| crystal | space group | case | functional | BSE refractive index at 589 nm | expt. |
|---|---|---|---|---|---|
| LuSH | P-6m2 | on the lattice of YSH | HSE06+BSE | 3.047 | - |
| MgCl2 | P4_2/mnm | - | HSE06+BSE | 1.897 | MgCl2 (R-3m): refractive index = 1.675 (at 589 nm) |
| MgS | P4_2/mnm | pressurized to 2 GPa | HSE06+BSE | 2.196 | MgS (Fm-3m) at ambient pressure: refractive index = 2.271 (at 589 nm, 298 K) |
| fluorite-type SrCl2 | - | - | HSE06+BSE | 1.889 | refractive index = 1.65 (at 589 nm) |
| CdMg2O3 | Cmcm | - | HSE06+BSE | 2.008 | - |
| GaInLi2S4 | I-4 | pressurized to 8 GPa | HSE06+BSE | 2.408 | - |
| AlB2N3 | P3m1 | - | HSE06+BSE | 2.260 | - |
| GaAl6BN8 | F-43m | at 3 GPa | HSE06+BSE | 2.224 | - |
| wurtzite ZnS | P6_3mc | - | HSE06+BSE | 2.602 | ZnS (zincblende, F-43m): refractive index = 2.25 (at 10600 nm) |
| hexagonal Y2O3 | P-3m1 | - | HSE06+BSE | 2.171 | Y2O3 (Ia-3): refractive index = 1.9 (infrared) |
| CuCNSe | R3m | - | G0W0+BSE | 2.353 | - |
| LaPbSbO6 | P312 | +1% biaxial strain in the (11-20) plane | HSE06+BSE | 2.101 | - |
| TiCa2O4 | I4/mmm | - | HSE06+BSE | 2.227 | - |
| wolframite-type TaGaO4 | - | uniaxial ε_[100] = +1%, ε⊥ = 0 | HSE06+BSE | 2.266 | - |
| β-Al2SrO4 | P6_322 | constrained to the BaAl2O4 lattice | HSE06+BSE | 1.759 | unstrained Al2SrO4 (P21): refractive index = 1.663 (at 589 nm, greatest principal value) |
| SnIn2SrO6 | R-3 | - | HSE06+BSE | 1.953 | - |
| AlGaN2 | I-42d | - | HSE06+BSE | 2.250 | - |
| YHBr2 | P6_3/mmc | - | G0W0+BSE | 2.156 | - |
| AlN | F-43m | (001)-plane biaxial strain: +2% | G0W0+BSE | 2.277 | unstrained AlN (P63mc): refractive index = 2.1 |
| SnGeSi2O8 | Cmmm | - | HSE06+BSE | 1.904 | - |
| GaCdInF6 | P312 | (0001)-plane biaxial strain: +2.4% | G0W0+BSE | 1.624 | - |
| BaTa2O6 | P4/mmm | on the lattice of SrTa2O6 | HSE06+BSE | 2.327 | - |
| Ac2O3 | P-3m1 | at 12 GPa | HSE06+BSE | 2.234 | - |
| ZrO2 | Pca21 | +2.4% shear strain between [001] and [010] | HSE06+BSE | 2.346 | unstrained ZrO2 (cubic, Fm-3m): refractive index = 2.15 (probably yttria-stabilised) |
| ZnCu2SiS4 | Pmn2_1 | pressurized to 2.5 GPa | HSE06+BSE | 2.732 | - |
| ScSr2O3Cl | P4/nmm | -1.5% [110] uniaxial strain | HSE06+BSE | 2.023 | - |
| ZnSiN2 | R-3m | - | HSE06+BSE | 2.523 | ZnSiN2 (Pna21): refractive index = 2.179 (film, at 676.4 nm, in the basal plane, TE min guided mode, assumed to be n_x) |
| Zn2CdMgS4 | P-42m | (001)-plane biaxial strain: -1% | HSE06+BSE | 2.567 | - |
| AlAsO4 | Cmmm | - | HSE06+BSE | 1.954 | AlAsO4 (trigonal, P3121): refractive index = 1.596 (at 589.6 nm) |
| MgLu2GeO6 | R3 | +2.4% biaxial strain in the (0001) plane | HSE06+BSE | 2.072 | - |
| ZnMgO2 | Cmmm | (001) plane strained biaxially by +1%, remaining dimensions unchanged | HSE06+BSE | 1.940 | - |
| HfSn2SiO8 | Cmmm | constrained to the Sn2GeSiO8 lattice | HSE06+BSE | 1.947 | - |